Calculated properties

Crystal  Space group  System  experimental value  Method  Remark  Result
WMo3S3Se5  P3m1  -1.5% biaxial strain in the (0001) plane  -  PBE+D3(BJ)  -  hole mass (harmonic mean over directions) 1.261 m_e; energy relative to the unstrained cell 6.742 meV/atom; mean in-plane stress, positive in tension -3.845 GPa
WMo3S6Se2  Cm  -  -  r²SCAN+D3(BJ)  -  hole mass (harmonic mean over directions) 0.766 m_e
MgLi$_{2}$Si$_{2}$O$_{6}$  R-3  under 12 GPa pressure  -  PBE+D3  -  hole mass (harmonic mean over directions) 2.001 m_e
CuNa$_{2}$F$_{4}$  P2$_{1}$/c  -  -  DFT (PBE)  doubtful  hole mass (harmonic mean over directions) 7.781 m_e
VNb$_{2}$TaO$_{10}$  Pm  under 4.5 GPa pressure  -  DFT (r2SCAN)  -  hole mass (harmonic mean over directions) 2.167 m_e
SnSi$_{5}$C$_{6}$  P3m1  -1.5% [11-20] uniaxial strain  -  GFN1-xTB (tight binding)  -  hole mass (harmonic mean over directions) 1.167 m_e; energy relative to the unstrained cell 2.898 meV/atom; uniaxial stress, positive in tension -5.373 GPa
InBi$_{2}$ScO$_{6}$  R-3  -  -  DFT (PBE)  doubtful  hole mass (harmonic mean over directions) 3.067 m_e
CrWO$_{6}$  Cmm2  +1.8% [010]/[001] shear strain  -  DFT (PBE)  doubtful  hole mass (harmonic mean over directions) 1.875 m_e
Bi2Se3  -  sheet  -  WC  -  hole mass (harmonic mean over directions) 0.972 m_e
Ge$_{6}$SeTe$_{5}$  Cm  under biaxial strain of +1% in the (001) plane  -  DFT (LDA)  -  hole mass (harmonic mean over directions) 0.166 m_e; energy relative to the unstrained cell 1.157 meV/atom; mean in-plane stress, positive in tension 0.729 GPa
cubic WO$_{3}$  -  under biaxial strain of -0.75% in the (110) plane  -  DFT (PBE)  doubtful  hole mass (harmonic mean over directions) 1.620 m_e
Ga4P2AsSb  P-42m  -  -  DFT (LDA)  doubtful: the gap is so narrow that the bands may be inverted  hole mass (harmonic mean over directions) 0.082 m_e
ordered In$_{0.5}$Al$_{0.5}$Sb  P3m1  -  -  DFT (PBEsol)  -  hole mass (harmonic mean over directions) 0.085 m_e
TiHfSi$_{2}$O$_{8}$  I-4m2  -  -  DFT (PBE)  -  hole mass (harmonic mean over directions) 2.189 m_e
15R-SiC  R3m  under biaxial strain of +0.5% in the (0001) plane  unstrained SiC (alpha, wurtzite, P63mc): hole mass 1 m_e (300 K)  mBJ  -  hole mass (harmonic mean over directions) 0.612 m_e
Zn$_{3}$PbSeSTe$_{2}$  Cm  -  -  DFT (PBE)  -  hole mass (harmonic mean over directions) 0.777 m_e; shear modulus (Hill average) 13.50 GPa; Young's modulus (Hill average) 35.99 GPa; Poisson's ratio (Hill average) 0.333; longitudinal speed of sound in a polycrystal 3.089 km/s
ordered Cd$_{0.5}$Zn$_{0.5}$Se  P-4m2  under biaxial strain of +3% in the (001) plane  -  DFT (r2SCAN)  doubtful: the result may have an error that comes from the set-up or the analysis  hole mass (harmonic mean over directions) 0.364 m_e
GeC$_{3}$O$_{8}$  C2  under biaxial strain of +3% in the (001) plane  -  DFT (LDA)  -  hole mass (harmonic mean over directions) 2.000 m_e
AlInCu$_{2}$O$_{4}$  C2/m  under biaxial strain of +1% in the (001) plane  -  DFT (PBEsol)  doubtful  hole mass (harmonic mean over directions) 3.043 m_e
CSi$_{5}$N$_{8}$  I-4  -1.5% [001] uniaxial strain, lateral dimensions fixed  -  DFT (LDA)  doubtful  hole mass (harmonic mean over directions) 1.465 m_e
MoHfLi$_{2}$O$_{6}$  R3  -  -  DFT (PBEsol)  -  hole mass (harmonic mean over directions) 1.897 m_e
ordered W$_{0.5}$Mo$_{0.5}$S$_{2}$  Pm  -  -  PBE+D3(BJ)  -  hole mass (harmonic mean over directions) 0.669 m_e
PbTeO$_{3}$  P2$_{1}$/m  +1% [010] uniaxial strain  -  r²SCAN+rVV10  -  hole mass (harmonic mean over directions) 2.917 m_e; energy relative to the unstrained cell 0.314 meV/atom; uniaxial stress, positive in tension 0.643 GPa
Ti$_{2}$PbSrO$_{6}$  P4/mmm  under biaxial strain of -1% in the (001) plane  -  DFT (PBEsol)  -  hole mass (harmonic mean over directions) 0.775 m_e
Rb$_{2}$GeSnIBr$_{5}$  Pmmm  -  -  revPBE+D3(BJ)  doubtful: the gap is so narrow that the bands may be inverted  hole mass (harmonic mean over directions) 0.036 m_e
TiSrO$_{3}$  Pnma  cell parameters taken from SrHfO$_{3}$  -  DFT (PBEsol)  doubtful  hole mass (harmonic mean over directions) 1.245 m_e
HgBaSe$_{2}$  R-3m  -  -  DFT (r2SCAN)  -  hole mass (harmonic mean over directions) 0.762 m_e; elastic constant C11 24.01 GPa; elastic constant C12 17.26 GPa; elastic constant C13 21.36 GPa; elastic constant C33 59.49 GPa
AlScLa$_{2}$O$_{6}$  P4/mmm  -  -  DFT (PBE)  doubtful  hole mass (harmonic mean over directions) 1.175 m_e
monoclinic HfO$_{2}$  P2$_{1}$/c  +2% [010] uniaxial strain, lateral dimensions fixed  -  DFT (PBE)  doubtful  hole mass (harmonic mean over directions) 2.458 m_e
Sr$_{2}$OF$_{2}$  Cmmm  -  -  DFT (PBE)  doubtful  hole mass (harmonic mean over directions) 3.187 m_e
GaIn$_{3}$Sc$_{2}$N$_{6}$  Cm  under biaxial strain of -1.2% in the (001) plane  -  DFT (PBEsol)  doubtful  hole mass (harmonic mean over directions) 0.876 m_e
Ag$_{3}$PS$_{4}$  Pmn2$_{1}$  -  -  DFT (PBEsol)  -  hole mass (harmonic mean over directions) 0.766 m_e